DFT results

According to r²SCAN, a Zn atom (bonded to 4 O; 3.24 Å from the defect) at an O vacancy holding one H (charge +1; as H on metal; the missing O was bonded to 3 Ga; nearest metals Ga at 1.9 Å, Ga at 2.4 Å, Ga at 2.8 Å, Zn at 2.9 Å and Zn at 3.4 Å) in amorphous Ga-Zn-O with Ga:Zn = 1:1 (remark: not checked against measurements; a learned potential made the glass; without the cell's charged background, about 0.2 eV higher per unit of positive charge; with the core hole its sign may differ) has an initial-state Zn 1s core-level binding energy shift relative to the Zn average in the defect-free film of 0.25 eV and a defect-induced initial-state shift in the Zn 1s binding energy of the same atom of 0.23 eV.